Computed values

Ru(0001), with a quarter layer of O in hcp hollows (2×2), O atom (bonded to C and Hf; one of 2 alike) of intact adsorbed Hf(OtBu)4, coverage 0.57 per nm²
functional: RPBE ΔSCF on r2SCAN+rVV10 geometries
remark: not checked against measurements; a bond of the surface opens
core-level O 1s binding-energy shift (relative to O bonded to C and Hf in gaseous Hf(OtBu)4, after adding the adsorbate-free surface's work function): -0.59 eV

zinc-blende ZnTe, Ge on the Zn site (GeZn), neutral, defect concentration 1 × 10²⁰ cm⁻³
functional: r2SCAN + T-matrix and Boltzmann transport
remark: this method missed its lab check
average phonon-defect relaxation rate 1/τ at 0.5 THz, force-constant change only: 2.0 ns⁻¹
average phonon-defect relaxation rate 1/τ at 1 THz, force-constant change only: 220 ns⁻¹
average phonon-defect relaxation rate 1/τ at 1.5 THz, force-constant change only: 64 ns⁻¹
average phonon-defect relaxation rate 1/τ at 2 THz, force-constant change only: 38 ns⁻¹